tetragonal ordered AlP0.6As0.4 (space group I-4m2, no. 119) | PET-OMat-S (machine-learned potential) | formation energy: -0.6 eV/atom